Simulation summary

Formula & Space group & Theory & Remark & Lowest zone-centre optic mode frequency (negative when imaginary) [1/cm] \\
\hline
Sc6AsS5 & C2/m & SevenNet-0 (machine-learned potential) & - & 95.52 \\
SrAg5Se4 & Immm & PET-OMat-S (machine-learned potential) & - & 32.73 \\
Co$_3$Ni & Pmmn, No. 59 & GGA-PBEsol & - & 151.5 \\
Ca$_2$SnTe$_3$ & P$\bar{3}$m1, No. 164 & GGA-PBEsol & - & 59.66 \\
Pd3In2Sb & Cmcm & PET-OMat-S (machine-learned potential) & - & 45.52 \\
Ba$_2$BiNbO$_6$ & C2/m, No. 12 & GGA-PBEsol & - & 61.30 \\
V5Al3 & I-4m2 & GGA-PBEsol & - & 156.3 \\
Ag2Cr2SiS6 & C2/m & GGA-PBEsol & not the ground state & 14.66 \\
NbVC & C2/m, No. 12 & PET-OMAD-S (machine-learned potential) & - & 172.8 \\
CuTiGe & I4/mmm & SevenNet-0 (machine-learned potential) & - & 57.23 \\
Ti2Ni3Si4 & P-3m1 & GGA-PBEsol & - & 88.85 \\
Y$_2$PdAg & P4/mmm, No. 123 & GGA-PBEsol & - & 83.89 \\
InAl2B2As5 & Cm & GGA-PBEsol & - & 46.75 \\
SnGe$_4$Se$_4$Te & R3m, No. 160 & PET-MAD-S 1.6 (machine-learned potential) & - & 34.75 \\
ScAuAg & P4/nmm, No. 129 & GGA-PBEsol & - & 77.91 \\
Au$_8$Ge & I4/mmm, No. 139 & PET-OMat-S (machine-learned potential) & - & 33.06 \\
zinc tin trioxide (ZnSnO$_3$) & Pnc2, No. 30 & rigid-ion Morse (force field) & - & 87.47 \\
BaMgGa$_3$ & I$\bar{4}$m2, No. 119 & PET-OMAD-S (machine-learned potential) & - & 65.31 \\
Pb$_4$SnS$_4$Se & Imm2, No. 44 & PET-OMat-S (machine-learned potential) & - & -93.28 \\
BaCuZn$_2$ & R$\bar{3}$m, No. 166 & GGA-PBEsol & - & 56.14 \\
Sc5RuPd4 & P4/mmm & GGA-PBEsol & - & 51.32 \\
Hf$_6$VAs$_2$ & P$\bar{6}$2m, No. 189 & GGA-PBEsol & - & 87.53 \\
ZrCo$_2$As$_2$ & P4/nmm, No. 129 & MACE-MPA-0 (machine-learned potential) & - & 67.18 \\
K$_2$HfH$_6$ & P$\bar{6}$2m, No. 189 & PET-OMAD-S (machine-learned potential) & - & 92.46 \\
Ti$_6$CBi$_2$ & I4/mmm, No. 139 & MACE-MPA-0 (machine-learned potential) & doubtful: it relaxed to a cell whose proportions differ from the given one's by over 8% & 48.48 \\
Sn$_3$As$_2$S$_6$ & P$\bar{3}$, No. 147 & MACE-MPA-0 (machine-learned potential) & - & 37.54 \\
Sc$_5$Se$_4$S & I4/m, No. 87 & PET-MAD-S 1.6 (machine-learned potential) & - & 81.41 \\
La6In2Al & P-62m & GGA-PBEsol & - & 36.21 \\
Fe6Co & I4/mmm & MACE-MPA-0 (machine-learned potential) & - & 126.5 \\
half-Heusler NbCoGe & - & SevenNet-0 (machine-learned potential) & - & 148.8 \\
Co3PtPd & R3m & EAM (force field) & - & 55.29 \\
Ir$_5$Co & P$\bar{6}$2m, No. 189 & GGA-PBEsol & not the ground state & 127.1 \\